Computed values

According to harmonic transition-state theory on rev-vdW-DF2, the reaction CHCCCHCHC* → CCHCHC* + CHC* on Rh(211) (remark: this method missed its lab check on barriers) has a log10 of the rate constant of the forward reaction in s⁻¹ at 200 °C of 2.5, a log10 of the rate constant of the forward reaction in s⁻¹ at 300 °C of 4.4, a log10 of the rate constant of the forward reaction in s⁻¹ at 400 °C of 5.8 and a log10 of the reverse rate constant in s⁻¹ at 300 °C, per site at unit coverages of -1.8.